OsF2⁺ + O + 2e⁻ channel in electron ionization of gaseous OsOF2
functional: PBE0-D3(BJ)//ωB97X-D3(BJ)
remark: not checked against measurements
thermochemical threshold at 0 K: 15.23 eV

the gas-phase ion-pair formation e⁻ + MgBr2 → MgBr⁺ + Br⁻ + e⁻
functional: PBE0-D3(BJ)//ωB97X-D3(BJ)
remark: not checked against measurements
thermochemical threshold at 0 K: 8.45 eV

reaction H3PO4(g) + e⁻ → PO(OH)2⁻(g) + OH(g), parent molecule: phosphoric acid
functional: B2GP-PLYP-D3(BJ)//ωB97X-D3(BJ)
remark: not checked against measurements
thermochemical threshold at 0 K: 2.76 eV

the gas-phase dissociative ionization e⁻ + ZrOBr → ZrO⁺ + Br + 2 e⁻
functional: CCSD(T)//ωB97X-D3(BJ)
remark: not checked against measurements; some of this molecule's thresholds have a large triples correction
thermochemical threshold at 0 K: 10.96 eV